Calculated properties

La6AlSb2, (10-10) film, about 7 Å thick (on the ordered crystal's own axes), with Lu for the outermost La
functional: GGA-PBEsol
remark: doubtful
D(E) averaged from about 0.2 eV below to about 0.2 eV above E$_F$: 1.662 states/eV per atom

HgZnSTe in No. 24, neutral Hg vacancy, vs. pure elements, 32 atoms/cell
functional: r²SCAN
formation energy E$_f$: 1.36 eV